{"formula": "4H-silicon carbide", "case": "N interstitial defect, 4H polytype, charge -1, atom: C with 1 N at 1.43 Å and 3 Si at 1.84 Å, 1.4 Å from the defect", "xc": "PBEsol ΔSCF on r2SCAN geometries", "remark": "such values missed their lab check", "ΔEB(C 1s) relative to the same site in the perfect lattice [eV]": -0.22, "C 1s core-level binding energy shift relative to the average over C sites in the perfect crystal [eV]": -0.19}
{"formula": "bare Si(100), with buckled dimers (p(2×2))", "case": "C atom (in C9H24HfN3; bonded to 3 H and N; one of 3 alike) of the adsorbed product of the step Hf(NEtMe)4 → Hf(NEtMe)3* + NEtMe*, coverage 0.85 per nm²", "xc": "HSE06 ΔSCF on r2SCAN+rVV10 geometries", "remark": "not checked against measurements; the product may have lower forms", "carbon 1s core-level shift (CLS) from the C site with 3 H and one N as nearest neighbours in an isolated Hf(NEtMe)4 molecule [eV]": 0.22}
{"formula": "a-Al2O3 (7.2 F/nm²)", "case": "C atom (bonded to O and 2 C; one of 2 alike) of intact adsorbed acetylacetone (enol), coverage 0.90 × 10¹⁴ cm⁻²", "xc": "PBEsol ΔSCF on r2SCAN+rVV10 geometries", "remark": "not checked against measurements; one small patch, and a learned potential made the glass; the surface is metastable, as it has a lower form; less sure, as electrons probably drifted into a level that the hole pulls down", "ΔBE(C 1s) vs. C bound to O and 2 C in Hacac(g), with bonds of 1.25, 1.43 and 1.50 Å to heavy atoms [eV]": 0.97}
{"formula": "uncovered (111) face of iridium", "case": "C atom (bonded to 3 H and C; one of 2 alike) of intact adsorbed iPrOH, coverage 0.98 × 10¹⁴ cm⁻²", "xc": "r2SCAN ΔSCF on r2SCAN+rVV10 geometries", "remark": "not checked against measurements", "core-level C 1s binding-energy shift (relative to C bonded to 3 H and C in gaseous iPrOH, after adding the adsorbate-free surface's work function) [eV]": -0.63, "initial-state part of the C 1s shift (relative to C bonded to 3 H and C in gaseous iPrOH, after adding the adsorbate-free surface's work function) [eV]": 1.39, "final-state (screening) part of the C 1s shift (relative to C bonded to 3 H and C in gaseous iPrOH, after adding the adsorbate-free surface's work function) [eV]": -2.02}
{"formula": "p(2×1)-O/Mo(110) (0.5 ML, threefold hollow)", "case": "C atom (bonded to 3 H and C; 2.9 Å above the adsorbate-free surface's top heavy atom) of intact adsorbed AlEt3, coverage 0.89 × 10¹⁴ cm⁻²", "xc": "PBEsol ΔSCF on r2SCAN+rVV10 geometries", "remark": "not checked against measurements; at best metastable, as a reacted form is lower", "core-level C 1s binding-energy shift (relative to C bonded to 3 H and C in gaseous AlEt3, after adding the adsorbate-free surface's work function) [eV]": -0.98}
{"formula": "silanol-terminated SiO2 (α-cristobalite, (101) face) with 4.9 single ≡Si–OH sites per nm²", "case": "C atom (in a molecule with no bond to the surface; bonded to H and 2 C; one of 5 alike) of intact adsorbed PhSH, coverage 0.61 × 10¹⁴ cm⁻²", "xc": "PBEsol ΔSCF on r2SCAN+rVV10 geometries", "remark": "not checked against measurements", "core-level C 1s binding-energy shift (relative to C bonded to H and 2 C in gaseous PhSH, 1.39 and 1.40 Å from its heavy neighbours) [eV]": -0.15}
{"formula": "bare RuAl(110)", "case": "C atom (bonded to H and 2 C, and to Ru of the surface; one of 2 alike) of intact adsorbed CoCp2, coverage 1.00 per nm²", "xc": "RPBE ΔSCF on r2SCAN+rVV10 geometries", "remark": "not checked against measurements; partly dissociated, with a bond stretched by over 18%; at best metastable, as a reacted form is lower", "carbon 1s core-electron binding energy shift (ΔCEBE) from C bonded to 4 H in gaseous CH4, after addition of the work function of the surface without adsorbate [eV]": -2.30}
{"formula": "amorphous Si3N4 bearing 4.3 NH2 groups and 4.3 NH groups per square nanometer", "case": "C atom (in C2H4O; bonded to H, O and C, and to N of the surface) of reacted MeCHO (inserted into a surface Si-N bond), coverage 0.86 × 10¹⁴ cm⁻²", "xc": "HSE06 ΔSCF on r2SCAN+rVV10 geometries", "remark": "not checked against measurements; one small patch, and a learned potential made the glass; the surface is metastable, as it has a lower form; other products may be lower", "core-level C 1s binding-energy shift (relative to C bonded to H, O and C in gaseous MeCHO) [eV]": -3.01}
{"formula": "pristine monoclinic HfO2(-111)", "case": "C atom (in C5HF6O2; bonded to O and 2 C; one of 2 alike) of reacted hexafluoroacetylacetone (enol) (split into C5HF6O2 (on Hf) and H (on O)), coverage 0.76 × 10¹⁴ cm⁻²", "xc": "r2SCAN ΔSCF on r2SCAN+rVV10 geometries", "remark": "not checked against measurements; other products may be lower; less sure, as electrons probably drifted into a level that the hole pulls down", "C 1s binding energy shift relative to C bonded to O and 2 C in gas-phase Hhfac (heavy-atom neighbors at 1.23, 1.43 and 1.54 Å) [eV]": -1.55, "final-state (screening) part of the C 1s shift (relative to C bonded to O and 2 C in gaseous Hhfac, 1.23, 1.43 and 1.54 Å from its heavy neighbours) [eV]": -1.65}
{"formula": "clean AlN(10-10) surface", "case": "C atom (in C3H9Si; bonded to 3 H and Si; one of 2 alike) of reacted SiMe3Cl (split into C3H9Si (on Al and N) and Cl (on Al)), coverage 1.08 × 10¹⁴ cm⁻²", "xc": "HSE06 ΔSCF on r2SCAN+rVV10 geometries", "remark": "not checked against measurements; other products may be lower", "C 1s CLS (ref.: C bonded to 3 H and 1 Si in gas-phase TMSCl) [eV]": -1.36}
{"formula": "Ru(0001)-(2×2) with 0.25 ML of O in hcp sites", "case": "C atom (bonded to H and 2 C, and to Ru of the surface; one of 6 alike) of intact adsorbed benzene, coverage 0.99 × 10¹⁴ cm⁻²", "xc": "RPBE ΔSCF on r2SCAN+rVV10 geometries", "remark": "not checked against measurements", "core-level C 1s binding-energy shift (relative to C bonded to H and 2 C in gaseous C6H6, after adding the adsorbate-free surface's work function) [eV]": -1.04}
{"formula": "model 2 of the polar SiO2/4H-SiC interfaces", "case": "C atom (bonded to 4 Si at 1.81 to 1.99 Å; 1.8 Å from the defect's centre; 1.2 Å into the 4H-SiC from the interface at the Si face (0001) of 4H-SiC) at a Si dangling bond (backed by three C) (charge +1; 1.1 Å into the 4H-SiC from the interface at the Si face (0001) of 4H-SiC) in a stack", "xc": "HSE06 ΔSCF", "remark": "atoms' shifts narrowly missed their lab check; one small model of the interface", "C 1s XPS peak shift toward higher binding energy relative to the mean line inside defect-free 4H-SiC [eV]": 1.20}